| crystal | space group | method | bulk elastic modulus [GPa] |
|---|---|---|---|
| VPd2 | Immm | DFT-r2SCAN | 178 |
| Ag5NiCo3MnO10 | C2 | r2SCAN+U | 170 |